Simulation summary

DD-r2SCAN predicts that a nitrogen interstitial in ordered Hf0.5Zr0.5O2 in Pc (net spin 1 μB at charge +2 and 0 μB at charge +1, in a metastable form at charge +1) (remark: such values missed their lab check) has a vertical emission energy if radiative (electron capture at charge +2) of 2.57 eV and a vertical photoionization energy (electron release from charge +1) of 5.95 eV.
r2SCAN gives interstitial nitrogen adjacent to a substitutional arsenic impurity at the nitrogen site in wurtzite gallium nitride in P63mc (net spin 0 μB at charge +1 and 1 μB at charge 0, in a metastable form at charge +1) (remark: the pair isn't bound at some charges; such energies were too low in their lab check) a vertical emission energy if radiative (electron capture at charge +1) of 0.94 eV, a vertical photoionization energy (electron release from charge 0) of 1.78 eV, a vertical emission energy if radiative (hole capture at charge 0) of 0.59 eV and a vertical photoionization energy (hole release from charge +1) of 1.43 eV.
HSE06 predicts that a substitutional zinc impurity at the zirconium site in monoclinic zirconia (net spin 2 μB at charge +2 and 1 μB at charge +1) (remark: the same atoms are lower as another defect; one charge is never the lowest (negative U); such energies were too low in their lab check) has a vertical emission energy if radiative (electron capture at charge +2) of 3.26 eV.
HISS gives a substitutional chromium impurity at the zinc site in sphalerite zinc selenide (net spin 3 μB at charge +1 and 4 μB at charge 0) (remark: such values missed their lab check) a vertical emission energy if radiative (electron capture at charge +1) of 2.13 eV and a vertical photoionization energy (hole release from charge +1) of 0.73 eV.
r2SCAN predicts that interstitial carbon adjacent to a substitutional magnesium impurity at the silicon site in 4H-silicon carbide (on the quasi-cubic site of Si, net spin 1 μB at charge +1 and 0 μB at charge 0, in a metastable form at charge 0) (remark: it has rearranged away from the named sites; such energies were too low in their lab check) has a vertical emission energy if radiative (electron capture at charge +1) of 1.15 eV, a vertical photoionization energy (electron release from charge 0) of 2.57 eV and a vertical photoionization energy (hole release from charge +1) of 1.45 eV.
DD-r2SCAN gives a substitutional iridium impurity at the indium site in bixbyite indium oxide (on the In site with 6 O neighbours at a mean 2.18 Å, net spin 2 μB at charge +2 and 1 μB at charge +1) (remark: such values missed their lab check) a vertical emission energy if radiative (electron capture at charge +2) of 1.08 eV and a vertical photoionization energy (electron release from charge +1) of 2.70 eV.
DD-r2SCAN gives a vacant oxygen site in wurtzite beryllium oxide (net spin 1 μB at charge -3 and 0 μB at charge -4, in a metastable form at charge -3) (remark: one charge is never the lowest (negative U); the same atoms are lower as another defect; an unsure charge correction; such values missed their lab check) a vertical emission energy if radiative (electron capture at charge -3) of 0.22 eV, a vertical photoionization energy (electron release from charge -4) of 3.63 eV, a vertical emission energy if radiative (hole capture at charge -4) of 8.08 eV and a vertical photoionization energy (hole release from charge -3) of 11.49 eV.
HSE06 predicts that a substitutional gallium impurity at the tin site in cassiterite (tin dioxide) (net spin 2 μB at charge +1 and 1 μB at charge 0, in a metastable form at charge 0) (remark: such energies were too low in their lab check) has a vertical emission energy if radiative (electron capture at charge +1) of 1.13 eV and a vertical photoionization energy (hole release from charge +1) of 1.73 eV.
DD-r2SCAN predicts that a hydrogen interstitial adjacent to a vacant oxygen site in baddeleyite-type hafnium oxide (on the O site with 3 Hf neighbours at a mean 2.08 Å, net spin 1 μB at charge +2 and 0 μB at charge +1, in a metastable form at charge +1) (remark: one charge is never the lowest (negative U); the pair isn't bound at some charges; such values missed their lab check) has a vertical emission energy if radiative (electron capture at charge +2) of 1.05 eV and a vertical photoionization energy (electron release from charge +1) of 3.18 eV.
HISS gives a hydrogen interstitial adjacent to a substitutional magnesium impurity at the aluminum site in w-aluminum nitride (net spin 1 μB at charge -1 and 0 μB at charge -2) (remark: one charge is never the lowest (negative U); the pair isn't bound at some charges; such values missed their lab check) a vertical emission energy if radiative (electron capture at charge -1) of 1.63 eV, a vertical photoionization energy (electron release from charge -2) of 4.72 eV, a vertical emission energy if radiative (hole capture at charge -2) of 1.90 eV and a vertical photoionization energy (hole release from charge -1) of 4.99 eV.
r2SCAN predicts that a substitutional sulfur impurity at the oxygen site in quartz-type germanium dioxide (net spin 0 μB at charge +2 and 1 μB at charge +1, in a metastable form at charge +1) (remark: it has rearranged away from the named sites; the same atoms are lower as another defect; such energies were too low in their lab check) has a vertical emission energy if radiative (electron capture at charge +2) of 0.67 eV, a vertical photoionization energy (electron release from charge +1) of 3.63 eV, a vertical emission energy if radiative (hole capture at charge +1) of 0.59 eV and a vertical photoionization energy (hole release from charge +2) of 3.55 eV.
DD-r2SCAN gives palladium on a lattice site in diamond-cubic germanium (net spin 1 μB at charge +1 and 0 μB at charge 0) (remark: the spin is unsure; such values missed their lab check) a vertical emission energy if radiative (electron capture at charge +1) of 0.55 eV and a vertical photoionization energy (hole release from charge +1) of 0.15 eV.
DD-r2SCAN gives C on O's site next to a vacancy of O in β-Ga2O3 in C2/m (on the O site with 3 Ga neighbours at a mean 1.91 Å and the O site with 4 Ga neighbours at a mean 2.01 Å, net spin 0 μB at charge +2 and 1 μB at charge +1, in a metastable form at charge +2) (remark: one charge is never the lowest (negative U); such values missed their lab check) a vertical emission energy if radiative (electron capture at charge +2) of 2.16 eV and a vertical photoionization energy (electron release from charge +1) of 4.14 eV.
HISS gives a vacancy of Al in zinc-blende AlAs in F-43m (net spin 1 μB at charge -2 and 0 μB at charge -3) (remark: such values missed their lab check) a vertical emission energy if radiative (electron capture at charge -2) of 0.35 eV, a vertical photoionization energy (electron release from charge -3) of 1.09 eV, a vertical emission energy if radiative (hole capture at charge -3) of 1.28 eV and a vertical photoionization energy (hole release from charge -2) of 2.03 eV.
HSE06 predicts that a substitutional carbon impurity at the aluminum site in sapphire (alumina) (net spin 1 μB at charge 0 and 0 μB at charge -1) (remark: it has rearranged away from the named sites; such energies were too low in their lab check) has a vertical emission energy if radiative (electron capture at charge 0) of 0.45 eV, a vertical photoionization energy (electron release from charge -1) of 5.82 eV, a vertical emission energy if radiative (hole capture at charge -1) of 2.30 eV and a vertical photoionization energy (hole release from charge 0) of 7.66 eV.
HSE06 gives a vacant gallium site adjacent to a substitutional tin impurity at the gallium site in IGZO in P2/m (with its cations ordered, net spin 1 μB at charge -1 and 0 μB at charge -2) (remark: one charge is never the lowest (negative U); such energies were too low in their lab check) a vertical emission energy if radiative (electron capture at charge -1) of 0.53 eV, a vertical photoionization energy (electron release from charge -2) of 2.46 eV, a vertical emission energy if radiative (hole capture at charge -2) of 0.56 eV and a vertical photoionization energy (hole release from charge -1) of 2.48 eV.
DD-r2SCAN gives a vacant zinc site adjacent to a substitutional gallium impurity at the zinc site in wurtzite zinc oxide in P63mc (net spin 1 μB at charge 0 and 0 μB at charge -1) (remark: such values missed their lab check) a vertical emission energy if radiative (electron capture at charge 0) of 1.06 eV, a vertical photoionization energy (electron release from charge -1) of 2.79 eV, a vertical emission energy if radiative (hole capture at charge -1) of 0.56 eV and a vertical photoionization energy (hole release from charge 0) of 2.29 eV.
HISS gives Co on Ti's site in rutile TiO2 in P42/mnm (net spin 1 μB at charge 0 and 2 μB at charge -1, in a metastable form at charge -1) (remark: the same atoms are lower as another defect; a lower electronic state was found; depends on the cell's size; such values missed their lab check) a vertical emission energy if radiative (electron capture at charge 0) of 2.07 eV.
r2SCAN predicts that Zn on Si's site next to interstitial C in diamond cubic Si in Fd-3m (net spin 1 μB at charge +1 and 0 μB at charge 0) (remark: it has rearranged away from the named sites; the same atoms are lower as another defect; such energies were too low in their lab check) has a vertical emission energy if radiative (electron capture at charge +1) of 0.41 eV and a vertical photoionization energy (hole release from charge +1) of 0.36 eV.
DD-r2SCAN predicts that a substitutional vanadium impurity at the yttrium site in cubic yttrium oxide (on the Y site with 6 O neighbours at a mean 2.28 Å, net spin 0 μB at charge +2 and 1 μB at charge +1) (remark: the host also self-traps holes; such values missed their lab check) has a vertical emission energy if radiative (hole capture at charge +1) of 0.99 eV and a vertical photoionization energy (hole release from charge +2) of 3.85 eV.
r2SCAN predicts that interstitial C in C in Fd-3m (net spin 0 μB at charge 0 and 1 μB at charge -1) (remark: the spin is unsure; may be a broken-symmetry spin state; such energies were too low in their lab check) has a vertical emission energy if radiative (electron capture at charge 0) of 0.61 eV, a vertical photoionization energy (electron release from charge -1) of 0.72 eV, a vertical emission energy if radiative (hole capture at charge -1) of 3.63 eV and a vertical photoionization energy (hole release from charge 0) of 3.75 eV.
r2SCAN predicts that a substitutional carbon impurity at the nitrogen site in c-boron nitride (net spin 1 μB at charge 0 and 0 μB at charge -1) (remark: such energies were too low in their lab check) has a vertical emission energy if radiative (electron capture at charge 0) of 3.76 eV and a vertical photoionization energy (hole release from charge 0) of 1.24 eV.
HISS gives Li on Mg's site in MgO in Fm-3m (net spin 1 μB at charge 0 and 0 μB at charge -1) (remark: such values missed their lab check) a vertical emission energy if radiative (electron capture at charge 0) of 5.44 eV and a vertical photoionization energy (hole release from charge 0) of 2.37 eV.
HISS gives a vacant oxygen site adjacent to a substitutional carbon impurity at the silicon site in quartz (silica) in P3221 (net spin 1 μB at charge +1 and 0 μB at charge 0, in a metastable form at charge +1) (remark: one charge is never the lowest (negative U); such values missed their lab check) a vertical emission energy if radiative (electron capture at charge +1) of 1.72 eV, a vertical photoionization energy (electron release from charge 0) of 8.74 eV, a vertical emission energy if radiative (hole capture at charge 0) of 0.23 eV and a vertical photoionization energy (hole release from charge +1) of 7.26 eV.